Computed values

1. reaction CO* → C* + O* on Mo(110) precovered with 2.3 acac per nm², 1.75 nm² cell, acac: acetylacetonate: r²SCAN+rVV10//rev-vdW-DF2 (remark: the same calculation in rev-vdW-DF2 missed its lab check on clean surfaces' barriers; the layer has a lower arrangement that the search missed; any barrier to entering the layer is left out) ETS relative to the gas-phase reactant -1.38 eV
2. amorphous SiO2 with 4.1 OH per nm², etch step (*O)2SiF2 + HF(g) + NH3(g) → (*O)SiF3 + *OH + NH3(g) (HF breaking the Si-O back bond, with NH3 as the proton's relay), at a site where one Si atom starts bonded to F at 1.58, F at 1.58, O at 1.59, O at 1.61 Å, 1.45 nm² cell: r²SCAN+rVV10 (remark: this method missed its lab check on barriers; a barrierless path may exist; a higher saddle may lie on the way; one patch of a glass that a learned potential made; one site of one small amorphous model; the reference surface relaxed to a lower form; the saddle covers only a later part of the step; the surface is metastable, as it has a lower form) activation energy from the initial state 0.85 eV, ΔETS (relative to the separated reactants) -1.15 eV
3. 4H-SiC (P63mc, #186), complex of substitutional As on the Si site and antisite Si on the C sublattice, polytype: 4H, defect charge: 0, total spin: 1/2, C site: hexagonal, Si site: quasi-cubic, approx. defect point group: Cs: DD-PBE0 on HSE06 geometries (remark: this charge is never the stable one) summed spin population Σρ(As) 0.15 electrons, summed spin population Σρ(C) 0.50 electrons, summed spin population Σρ(Si) 0.35 electrons
4. wurtzite GaN (P63mc, #186), complex of substitutional Mn on the Ga site and substitutional P on the N site, charge +2, C3v symmetry, local vibrational mode: the highest of 2, mainly a stretch of Mn-P, in a phonon gap: RPBE at r²SCAN's lattice (remark: its lab check passed, but had no case like this) harmonic vibrational wavenumber 462 cm-1
5. alpha-Al2O3 (R-3c, #167), substitutional Ge on the Al site, total spin moment of 1 μB in the -2 charge state and 0 μB in the -3 charge state: DFT (r2SCAN) (remark: one charge is never the lowest (negative U); this method missed its lab check) (2-/3-) charge transition level above the VBM 7.04 eV, (2-/3-) charge transition level below the CBM 0.12 eV
6. bixbyite Y2O3, Y vacancy defect, Y site, CN = 6 (O), d_avg = 2.28 Å, M = 1 μB (q = 0), 0 μB (q = -1): DD-r²SCAN (remark: one charge is never the lowest (negative U); such barriers missed their lab check, and real ones can be far lower) classical electron capture barrier at charge 0 from the configuration coordinate diagram 1.03 eV, nonradiative electron capture barrier in the Marcus approximation, charge state 0 before capture 0.91 eV
7. diamond-cubic Ge (Fd-3m), Ga on Ge's site next to interstitial O, at the measured lattice, charge -1, C1 but nearly Cs symmetry, local vibrational mode: the 2nd highest of 2: DFT (PBEsol) harmonic frequency calculated in the 64-atom host supercell with one k-point 438 cm-1
8. w-AlN, complex of substitutional Ti on the Al site and substitutional Zr on the Al site, ground-state configuration in each charge state: DD-r²SCAN (remark: the spin is unsure; not checked against measurements) lowest principal elastic dipole moment at charge -1 and EF = Ev (positive sign: defect expands the lattice) 2.7 eV, middle eigenvalue of the elastic dipole tensor, charge state -1, EF at the valence band maximum (positive for lattice expansion) 29.6 eV, largest elastic dipole eigenvalue at charge -1, Fermi energy at the valence-band maximum (positive if the lattice expands) 31.5 eV
9. WO3 (P21/c, #14), substitutional Ba on the W site, growth conditions chosen to minimise the dopant's formation energy, chemical potentials of -6.87 eV (Ba) and -5.96 eV (W) referenced to the elements: r²SCAN with HSE06 band edges (remark: not converged with the cell's size; not checked against measurements) defect formation energy ΔHD,q (q = 0, EF = EV) 7.49 eV, defect formation energy ΔHD,q (q = -1, EF = EV) 9.72 eV, defect formation energy ΔHD,q (q = -2, EF = EV) 10.95 eV, defect formation energy ΔHD,q (q = -3, EF = EV) 13.59 eV, defect formation energy ΔHD,q (q = -4, EF = EV) 15.39 eV, defect formation energy at mid-gap 7.49 eV
10. reaction HI* → H* + I* on Ru(0001) precovered with 1.3 PhEt per nm², 1.59 nm² cell, PhEt: ethylbenzene: optB88-vdW//rev-vdW-DF2 (remark: the same calculation in rev-vdW-DF2 missed its lab check on clean surfaces' barriers; any barrier to entering the layer is left out) ETS relative to the gas-phase reactant -0.57 eV
11. AlP (F-43m) with Se on 1.56% of the P sites (3.8×10²⁰ cm⁻³), periodic array of neutral dopants, at the undoped r2SCAN lattice, no spin-orbit coupling: DFT (r2SCAN) (remark: not checked against measurements) shift of the valence band maximum on doping, referenced to the host atomic cores -0.024 eV, unfolded weight at the valence band edge Ev 98 %, percentage contribution of selenium to the valence band maximum (VBM) 0.4 %, CBM energy of the doped crystal relative to the pristine CBM, after alignment at the host cores -0.029 eV, retained spectral weight at the conduction band minimum (CBM) 99 %, atom-projected weight of Se at the conduction band edge EC 1.2 %
12. ordered Hf0.5Zr0.5O2 (Cmmm, #65), substitutional Mn on the Zr site: hybrid DFT (HSE06) (remark: this method missed its lab check) lowest stable charge state q -2 e
13. amorphous gallium-zinc oxide (1:2 Ga:Zn), Zn atom (bonded to 5 O at 1.94 to 2.23 Å), defect-free quenched configuration #4: DFT (r2SCAN) (remark: such values missed their lab check; a learned potential made the glass) ⁶⁷Zn quadrupole coupling C_Q (eQV_zz/h) 28.1 MHz, asymmetry parameter of the nuclear quadrupole interaction 0.51
14. gas-phase dissociative electron attachment e⁻ + SbH2(NEt2) → SbH(NEt2)⁻ + H: B2GP-PLYP-D3(BJ)//ωB97X-D3(BJ) (remark: not checked against measurements) thermochemical reaction threshold ΔE(0 K) 1.49 eV
15. RhCl(CO)(a) → RhCl(a) + CO(a) on the rhodium (100) surface: harmonic transition-state theory on r²SCAN+rVV10//rev-vdW-DF2 (remark: the same calculation in rev-vdW-DF2 missed its lab check on barriers) log10 kf(200 °C) in s⁻¹ 9.1, log10 kf(300 °C) in s⁻¹ 9.8, log10 kf(400 °C) in s⁻¹ 10.3, log10 of the backward rate constant in site⁻¹ s⁻¹ at 300 °C and unit coverages 11.0
16. CoSi (P213), free-standing 1.75 nm thick (100) film, 32 atomic layers, both faces Co/Si-terminated and cut 0.87 Å above the next Co/Si layer, with 5.2 F atoms/nm² adsorbed in an ordered layer on the top face, 300 K, current along the less conductive in-plane <100> axis: RPBE on rescaled r²SCAN geometries (remark: not checked against measurements; functionals differ widely on its moments) Sharvin conductance per unit width with EF shifted by -0.2 eV 5.29 G₀/nm, Sharvin conductance per unit width with EF shifted by -0.1 eV 4.29 G₀/nm, Sharvin conductance per unit width with EF shifted by +0.1 eV 3.55 G₀/nm, Sharvin conductance per unit width with EF shifted by +0.2 eV 3.82 G₀/nm
17. amorphous indium-zinc oxide (2:1 In:Zn), O atom (bonded to 2 In and 2 Zn; to 1 In and 3 Zn without the defect; 3.07 Å from the defect) at interstitial H (charge -1; as a hydroxyl; nearest metals Zn at 2.5 Å, Zn at 2.7 Å, In at 2.7 Å, In at 3.0 Å and In at 3.0 Å): LAK on r²SCAN geometries (remark: such values missed their lab check; a learned potential made the glass; the structure isn't a minimum in HSE06; it may ionize in a larger cell; metals trap two of the electrons, and in HSE06 such forms are almost never as stable as charge +1; includes a lasting rearrangement of the glass) ¹⁷O quadrupole coupling constant (C_Q) -1.85 MHz
18. (0001) LaF3 surface, ligand transfer F* + GeCl4 → Cl* + GeFCl3, which hands Cl to a top La atom (originally bonded to 9 F), surface unit cell of 1.33 nm²: ωB97M-V//r²SCAN+rVV10 (remark: r2SCAN+rVV10 missed its lab check on barriers; other bonds change too; the saddle may be that of another motion) Ea from the adsorbed state 0.68 eV, ΔETS (relative to the separated reactants) -0.04 eV, reverse barrier from an intermediate 1.03 eV, overall barrier height with desorption, max(Ej − Ei) for state j after state i 0.95 eV
19. amorphous oxide with a metal composition of In:Ga:Zn = 1:2:1, Zn atom (bonded to 4 O; 3.41 Å from the defect) at an O vacancy holding one H (charge -1; as H on metal; the missing O was bonded to 2 Ga and 1 Zn; nearest metals Ga at 1.4 Å, Ga at 2.1 Å, Zn at 2.6 Å, Ga at 2.9 Å and Ga at 3.1 Å): HSE06 on r²SCAN geometries (remark: such values missed their lab check; a learned potential made the glass; it may ionize in a larger cell; metals trap two of the electrons, and in HSE06 such forms are almost never as stable as charge +1) ⁶⁷Zn quadrupole coupling C_Q (eQV_zz/h) -39.1 MHz
20. Ti3SiC2 (P63/mmc, #194), migration of the O interstitial, at the rate-limiting saddle point for three-dimensional migration, O adjacent to 1 C and 4 Ti, while at equilibrium O replaces one C and pushes it off its site: DFT (r2SCAN) (remark: rough, from a coarse k-mesh) Ω_rel 10.9 Å3
21. zinc-blende ZnS(110), with one H2S for each top Zn, a third of them split into SH and H, recoil ejection of Zn(SH) from the surface, kick along the outward normal to the group Zn(SH) as a whole, which has 3 Zn-S bonds to the surface and whose Zn lies 2.71 Å below the highest atom, 1.22 nm² cell at 0 K, one trajectory after a recoil of 10.83 eV: r²SCAN molecular dynamics maximum slab-atom displacement d_max as the Zn(SH) clears the surface 3.11 Å
22. uncovered (111) face of iridium, band of the C-H stretch of CH bonded to two C and Ru (5 modes per cell) at the reacting site after the step RuCp2 → Ru(C5H5)* + C5H5*, 1.0 nm² supercell: r²SCAN+rVV10 (remark: the product may have lower forms) average bond length for the stretching mode 1.081 Å, Cartesian interatomic force constant along the bond 34.0 eV/Å²
23. rutile TiO2 (P42/mnm, #136), substitutional Tc on the Ti site, total spin moment of 2 μB in the +1 charge state and 3 μB in the 0 charge state: DD-r²SCAN (remark: depends on the cell's size; such values missed their lab check) relaxation energy in charge state +1, from the equilibrium geometry of charge state 0 0.83 eV, dimensionless Huang–Rhys coupling constant S for the defect relaxing in charge state +1 from its charge 0 geometry 28, 1D effective phonon energy ħΩ, charge +1, +1/0 CCD 23 meV, relaxation energy in charge state 0, from the equilibrium geometry of charge state +1 0.95 eV, dimensionless Huang–Rhys coupling constant S for the defect relaxing in charge state 0 from its charge +1 geometry 32, 1D effective phonon energy ħΩ, charge 0, +1/0 CCD 24 meV
24. amorphous Si3N4 terminated with 4.3 F atoms and 4.3 NH groups per nm², etch step (*N)2(*NH)SiF + H2O(g) → (*N)2SiF(OH)···*NH2 (H2O adding across the Si-N back bond (to *NH)), the Si of the starting SiFN₃ unit, with bonds of 1.59 Å to F and 1.69, 1.80, 1.84 Å to N, 1.16 nm² cell: RPBE//r²SCAN+rVV10 (remark: r2SCAN+rVV10 missed its lab check on barriers; its edge-sharing tetrahedra may be unusually reactive; one patch of a glass that a learned potential made; one site of one small amorphous model; the surface is metastable, as it has a lower form) Ea (from the adsorbed state) 2.02 eV, ΔETS vs. isolated reactants 1.83 eV
25. gas-phase oxidative addition CuCp + SiH2Cl2 → CuH(SiHCl2)Cp: transition-state theory with Eckart tunneling on ωB97M-V//ωB97X-D3(BJ) (remark: this method missed its lab check on rates; part of the path wasn't followed, so the barrier may be higher; needs a change of spin, so may be far slower; may be far slower at low pressure; a path in another spin may be far faster) log10 k_HPL (triplet pathway, T = 100 °C, k in cm³/molecule/s) -38.2, log10 k_HPL (triplet pathway, T = 200 °C, k in cm³/molecule/s) -32.9, log10 k_HPL (triplet pathway, T = 300 °C, k in cm³/molecule/s) -29.4, log10 k_HPL (triplet pathway, T = 400 °C, k in cm³/molecule/s) -26.9
26. BaZrO3 perovskite with combined Bi_Ba and K_Ba substitution (1 and 1 per 8 f.u.), cell relaxed to zero stress, most favorable configuration found, in space group Pm, pseudocubic coordinate system with a ≤ b ≤ c: r²SCAN+rVV10 (remark: this method missed its lab check; the cell is polar, so this may be a frozen ferroelectric's response) a-axis soft-mode frequency 108 cm-1, frequency of the b-polarised soft phonon 207 cm-1, frequency of the soft mode polarized along c 207 cm-1, ratio of the soft-mode dielectric strength to the ionic permittivity along a 0.13, soft-mode fraction of the ionic dielectric constant along b 0.33, c-axis soft-mode contribution normalized to the c-axis ionic dielectric constant 0.13
27. amorphous SiO2 with an amorphous HfO2 overlayer, O atom (bonded to 1 H at 0.98 Å, 1 Si at 1.66 Å and 1 Hf at 2.35 Å; bonded to the added H; 0.7 Å into the amorphous SiO2 from the interface) at interstitial H (charge +1; 0.9 Å into the amorphous SiO2 from the interface) in a stack: HSE06 ΔSCF (remark: atoms' shifts narrowly missed their lab check; one small model of the interface) ΔEB(O 1s) relative to the same atom in the defect-free system 3.00 eV
28. amorphous In-Zn oxide (In:Zn = 1:2), O atom (neighbours Zn at 1.93 Å (which has 4 O), Zn at 1.96 Å (4 O), In at 2.22 Å (6 O), In at 2.32 Å (5 O)), defect-free, quenched sample 1, 1 eV broadening, energy scale calibrated to ZnO's measured peak: LAK with a full core hole on r²SCAN geometries (remark: such values missed their lab check; a learned potential made the glass) O K-edge XANES onset energy at σ = 0.25 Mb 531.74 eV, O K-edge XAS centroid (528–548 eV) 538.45 eV, location of the 1st of 4 maxima in the O K-edge absorption cross-section 533.4 eV, position of the 2nd of 4 oxygen K-edge absorption peaks 536.5 eV, O K-edge absorption peak energy (3rd of 4 peaks) 539.5 eV, O K-edge NEXAFS peak position (4th of 4) 546.7 eV
29. amorphous In-Ga-Zn oxide (In:Ga:Zn = 4:1:1), In atom (neighbours O at 2.10, 2.13, 2.14 and 2.15 Å; H at 1.85 Å; nearest metal In at 3.15 Å; 1.85 Å from the defect) at an O vacancy with one H 2.5 Å away (charge -1; as H on metal; the missing O was bonded to 4 In; the metals nearest to the vacant site are In at 1.9 Å, In at 2.0 Å, In at 2.0 Å, In at 2.4 Å and In at 3.7 Å): HSE06 on r²SCAN geometries (remark: such values missed their lab check, which had only other elements; a learned potential made the glass; the structure isn't a minimum in HSE06; it may ionize in a larger cell; metals trap two of the electrons, and in HSE06 such forms are almost never as stable as charge +1; includes a lasting rearrangement of the glass; the sign means little, as η is near 1) C_Q (e²qQ/h) of ¹¹⁵In 245 MHz, asymmetry parameter of the nuclear quadrupole interaction 0.94
30. monoclinic HfO2, complex of substitutional N on the O site and substitutional Sn on the Hf site, charge +2, spin 1/2, on the O site with 3 Hf at a mean 2.08 Å, about C1 symmetry, nucleus: Hf with 6 O at 2.05 to 2.23 Å and 1 N at 2.24 Å, 2.24 Å from the atom with the most spin: DD-PBE0 on HSE06 geometries net unpaired spin inside the atomic Voronoi polyhedron -0.004 electrons
31. Nb (Im-3m, #229), migration of the Cr interstitial: DFT (r2SCAN) (remark: not checked against measurements; activation energies built on it missed their lab check) activation energy for migration in three dimensions 0.13 eV
32. O vacancy holding one H in amorphous In-Hf oxide (In:Hf = 5:1), local coordination 4 In, mean of 4 sites: hybrid DFT (HSE06) (remark: a learned potential made the glass; not checked against measurements) insertion energy per H into the vacancy from H2 gas, empty charge state 0, filled charge state +1, EF = CBM (negative means favourable) -0.14 eV